crystal, symmetry, functional, result
strontium arsenide Sr₄As₃, Pbam, r2SCAN+rVV10, elongation of the equilibrium crystal habit 1; flatness of the equilibrium crystal habit 1.062; fractional area of the dominant set of symmetry-equivalent faces on the Wulff polyhedron 32 %; average surface energy γ_avg of the Wulff particle 0.78 J/m²; formation energy of a 5 nm nanoparticle -1.178 eV per atom; sphericity of the Wulff shape 0.94
Sr-hardystonite (distrontium zinc disilicate), -, r2SCAN meta-GGA, elongation of the equilibrium crystal habit 1; flatness of the equilibrium crystal habit 1.35; fractional area of the dominant set of symmetry-equivalent faces on the Wulff polyhedron 45 %; average surface energy γ_avg of the Wulff particle 1.09 J/m²; formation energy of a 5 nm nanoparticle -2.901 eV per atom; sphericity of the Wulff shape 0.94
iron cobalt silicide Fe₆CoSi, P4/mmm, r2SCAN meta-GGA, elongation of the equilibrium crystal habit 1; flatness of the equilibrium crystal habit 1.02; average surface energy γ_avg of the Wulff particle 2.44 J/m²; formation energy of a 5 nm nanoparticle 0.065 eV per atom; sphericity of the Wulff shape 0.97
yttrium titanium nitride Y₅TiN₄, C2/m, r2SCAN meta-GGA, elongation of the equilibrium crystal habit 1.02; flatness of the equilibrium crystal habit 1.064; fractional area of the dominant set of symmetry-equivalent faces on the Wulff polyhedron 55 %; average surface energy γ_avg of the Wulff particle 0.80 J/m²; formation energy of a 5 nm nanoparticle -1.273 eV per atom; sphericity of the Wulff shape 0.83
intermetallic La₃Ni₃Zn, Cmcm, r2SCAN meta-GGA, elongation of the equilibrium crystal habit 1.22; flatness of the equilibrium crystal habit 1.01; fractional area of the dominant set of symmetry-equivalent faces on the Wulff polyhedron 23 %; average surface energy γ_avg of the Wulff particle 0.919 J/m²; formation energy of a 5 nm nanoparticle -0.151 eV per atom; sphericity of the Wulff shape 0.94
V3B2, P4/mbm, r2SCAN meta-GGA, elongation of the equilibrium crystal habit 1; flatness of the equilibrium crystal habit 1.06; fractional area of the dominant set of symmetry-equivalent faces on the Wulff polyhedron 38 %; average surface energy γ_avg of the Wulff particle 3.73 J/m²; formation energy of a 5 nm nanoparticle -0.512 eV per atom; sphericity of the Wulff shape 0.96
yttrium aluminum nitride Y₄AlN₃, P6₃/mmc, r2SCAN meta-GGA, elongation of the equilibrium crystal habit 1.09; flatness of the equilibrium crystal habit 1; average surface energy γ_avg of the Wulff particle 1.475 J/m²; formation energy of a 5 nm nanoparticle -1.311 eV per atom; sphericity of the Wulff shape 0.95
intermetallic Ta₃Ir₄Al, P4/mmm, r2SCAN meta-GGA, elongation of the equilibrium crystal habit 1; flatness of the equilibrium crystal habit 1.1; fractional area of the dominant set of symmetry-equivalent faces on the Wulff polyhedron 40 %; average surface energy γ_avg of the Wulff particle 2.645 J/m²; formation energy of a 5 nm nanoparticle -0.453 eV per atom; sphericity of the Wulff shape 0.95
germanium oxide, Ibam, r2SCAN meta-GGA, elongation of the equilibrium crystal habit 1.27; flatness of the equilibrium crystal habit 1.62; fractional area of the dominant set of symmetry-equivalent faces on the Wulff polyhedron 64 %; average surface energy γ_avg of the Wulff particle 0.607 J/m²; formation energy of a 5 nm nanoparticle -1.645 eV per atom; sphericity of the Wulff shape 0.79
bismuth thorium telluride BiTh₃Te₂, P4/mmm, r2SCAN+rVV10, elongation of the equilibrium crystal habit 1.01; flatness of the equilibrium crystal habit 1; average surface energy γ_avg of the Wulff particle 1.035 J/m²; formation energy of a 5 nm nanoparticle -0.848 eV per atom; sphericity of the Wulff shape 0.93
intermetallic BaGaBi₂, C2/c, r2SCAN+rVV10, elongation of the equilibrium crystal habit 1.37; flatness of the equilibrium crystal habit 1.05; fractional area of the dominant set of symmetry-equivalent faces on the Wulff polyhedron 25 %; average surface energy γ_avg of the Wulff particle 0.46 J/m²; formation energy of a 5 nm nanoparticle -0.469 eV per atom; sphericity of the Wulff shape 0.92
T′-phase lanthanum copper oxide, -, r2SCAN+rVV10, elongation of the equilibrium crystal habit 1; flatness of the equilibrium crystal habit 1.178; average surface energy γ_avg of the Wulff particle 1.18 J/m²; formation energy of a 5 nm nanoparticle -2.792 eV per atom; sphericity of the Wulff shape 0.93
intermetallic Hf₄Al₃, P6/mmm, r2SCAN meta-GGA, elongation of the equilibrium crystal habit 1; flatness of the equilibrium crystal habit 1.018; fractional area of the dominant set of symmetry-equivalent faces on the Wulff polyhedron 35 %; average surface energy γ_avg of the Wulff particle 2.08 J/m²; formation energy of a 5 nm nanoparticle -0.142 eV per atom; sphericity of the Wulff shape 0.98
gadolinium copper sulfide GdCuS₂, P2₁/c, r2SCAN+rVV10, elongation of the equilibrium crystal habit 1.05; flatness of the equilibrium crystal habit 1.17; fractional area of the dominant set of symmetry-equivalent faces on the Wulff polyhedron 30 %; average surface energy γ_avg of the Wulff particle 0.81 J/m²; formation energy of a 5 nm nanoparticle -1.491 eV per atom; sphericity of the Wulff shape 0.91
CsRb₂Sb₂Cl₉, P-3m1, r2SCAN+rVV10, elongation of the equilibrium crystal habit 1; flatness of the equilibrium crystal habit 1.18; fractional area of the dominant set of symmetry-equivalent faces on the Wulff polyhedron 43 %; average surface energy γ_avg of the Wulff particle 0.16 J/m²; formation energy of a 5 nm nanoparticle -1.630 eV per atom; sphericity of the Wulff shape 0.90
LaPt2Si2, P4/nmm, r2SCAN meta-GGA, elongation of the equilibrium crystal habit 1.04; flatness of the equilibrium crystal habit 1; fractional area of the dominant set of symmetry-equivalent faces on the Wulff polyhedron 28 %; average surface energy γ_avg of the Wulff particle 1.30 J/m²; formation energy of a 5 nm nanoparticle -1.003 eV per atom; sphericity of the Wulff shape 0.96
scandium rhodium telluride Sc₆RhTe₂, P-62m, r2SCAN+rVV10, elongation of the equilibrium crystal habit 1.38; flatness of the equilibrium crystal habit 1; fractional area of the dominant set of symmetry-equivalent faces on the Wulff polyhedron 57 %; average surface energy γ_avg of the Wulff particle 1.11 J/m²; formation energy of a 5 nm nanoparticle -0.685 eV per atom; sphericity of the Wulff shape 0.93
mercury cadmium sulfide HgCd₃S₄, P-43m, r2SCAN+rVV10, elongation of the equilibrium crystal habit 1; flatness of the equilibrium crystal habit 1; fractional area of the dominant set of symmetry-equivalent faces on the Wulff polyhedron 71 %; average surface energy γ_avg of the Wulff particle 0.53 J/m²; formation energy of a 5 nm nanoparticle -0.534 eV per atom; sphericity of the Wulff shape 0.941
Ca3Se2S, Immm, r2SCAN meta-GGA, elongation of the equilibrium crystal habit 1; flatness of the equilibrium crystal habit 1.007; fractional area of the dominant set of symmetry-equivalent faces on the Wulff polyhedron 67 %; average surface energy γ_avg of the Wulff particle 0.46 J/m²; formation energy of a 5 nm nanoparticle -2.254 eV per atom; sphericity of the Wulff shape 0.81
Sc6S5, C2/m, r2SCAN meta-GGA, elongation of the equilibrium crystal habit 1; flatness of the equilibrium crystal habit 1; fractional area of the dominant set of symmetry-equivalent faces on the Wulff polyhedron 67 %; average surface energy γ_avg of the Wulff particle 0.70 J/m²; formation energy of a 5 nm nanoparticle -1.804 eV per atom; sphericity of the Wulff shape 0.81
gadolinium silver telluride GdAgTe₂, P-42₁m, r2SCAN+rVV10, elongation of the equilibrium crystal habit 1; flatness of the equilibrium crystal habit 1.16; fractional area of the dominant set of symmetry-equivalent faces on the Wulff polyhedron 26 %; average surface energy γ_avg of the Wulff particle 0.61 J/m²; formation energy of a 5 nm nanoparticle -0.916 eV per atom; sphericity of the Wulff shape 0.95
pentaniobium trisilicide, I4/mcm, r2SCAN+rVV10, elongation of the equilibrium crystal habit 1.02; flatness of the equilibrium crystal habit 1; fractional area of the dominant set of symmetry-equivalent faces on the Wulff polyhedron 43.9 %; average surface energy γ_avg of the Wulff particle 2.74 J/m²; formation energy of a 5 nm nanoparticle -0.411 eV per atom; sphericity of the Wulff shape 0.97
intermetallic Ca₆Pb₅, Immm, r2SCAN+rVV10, elongation of the equilibrium crystal habit 1.03; flatness of the equilibrium crystal habit 1.029; fractional area of the dominant set of symmetry-equivalent faces on the Wulff polyhedron 35 %; average surface energy γ_avg of the Wulff particle 0.67 J/m²; formation energy of a 5 nm nanoparticle -0.463 eV per atom; sphericity of the Wulff shape 0.95
bismuth zinc vanadium oxide BiZn₂VO₆, P-1, r2SCAN meta-GGA, elongation of the equilibrium crystal habit 1.16; flatness of the equilibrium crystal habit 1.083; fractional area of the dominant set of symmetry-equivalent faces on the Wulff polyhedron 26 %; average surface energy γ_avg of the Wulff particle 0.60 J/m²; formation energy of a 5 nm nanoparticle -1.855 eV per atom; sphericity of the Wulff shape 0.88
strontium lanthanum oxide Sr₃LaO₄, C2/m, r2SCAN meta-GGA, elongation of the equilibrium crystal habit 1.21; flatness of the equilibrium crystal habit 1.072; average surface energy γ_avg of the Wulff particle 0.52 J/m²; formation energy of a 5 nm nanoparticle -2.875 eV per atom; sphericity of the Wulff shape 0.88
scheelite-type hafnium orthosilicate, I4₁/a, r2SCAN meta-GGA, elongation of the equilibrium crystal habit 1; flatness of the equilibrium crystal habit 1.32; fractional area of the dominant set of symmetry-equivalent faces on the Wulff polyhedron 20 %; average surface energy γ_avg of the Wulff particle 1.549 J/m²; formation energy of a 5 nm nanoparticle -3.279 eV per atom; sphericity of the Wulff shape 0.95
hafnium gallium antimonide Hf₆GaSb₂, P-62m, r2SCAN meta-GGA, elongation of the equilibrium crystal habit 1.07; flatness of the equilibrium crystal habit 1; fractional area of the dominant set of symmetry-equivalent faces on the Wulff polyhedron 48 %; average surface energy γ_avg of the Wulff particle 1.79 J/m²; formation energy of a 5 nm nanoparticle -0.283 eV per atom; sphericity of the Wulff shape 0.96
calcium cobalt oxide Ca₂Co₃O₈, C2/m, r2SCAN meta-GGA, elongation of the equilibrium crystal habit 1.16; flatness of the equilibrium crystal habit 1.11; fractional area of the dominant set of symmetry-equivalent faces on the Wulff polyhedron 32 %; average surface energy γ_avg of the Wulff particle 1.024 J/m²; formation energy of a 5 nm nanoparticle -1.758 eV per atom; sphericity of the Wulff shape 0.92
niobium silicide NbSi, Cmcm, r2SCAN meta-GGA, elongation of the equilibrium crystal habit 1.22; flatness of the equilibrium crystal habit 1.056; fractional area of the dominant set of symmetry-equivalent faces on the Wulff polyhedron 81 %; average surface energy γ_avg of the Wulff particle 1.46 J/m²; formation energy of a 5 nm nanoparticle -0.414 eV per atom; sphericity of the Wulff shape 0.86
intermetallic Fe₅Ni₃, Cmmm, r2SCAN meta-GGA, elongation of the equilibrium crystal habit 1.01; flatness of the equilibrium crystal habit 1.01; fractional area of the dominant set of symmetry-equivalent faces on the Wulff polyhedron 36 %; average surface energy γ_avg of the Wulff particle 2.437 J/m²; formation energy of a 5 nm nanoparticle 0.169 eV per atom; sphericity of the Wulff shape 0.96
hafnium gallium carbide Hf₄GaC₃, P6₃/mmc, r2SCAN meta-GGA, elongation of the equilibrium crystal habit 1.14; flatness of the equilibrium crystal habit 1; average surface energy γ_avg of the Wulff particle 2.29 J/m²; formation energy of a 5 nm nanoparticle -0.717 eV per atom; sphericity of the Wulff shape 0.91
Ti3NbC4, Cmmm, r2SCAN meta-GGA, elongation of the equilibrium crystal habit 1.03; flatness of the equilibrium crystal habit 1; average surface energy γ_avg of the Wulff particle 1.65 J/m²; formation energy of a 5 nm nanoparticle -0.764 eV per atom; sphericity of the Wulff shape 0.81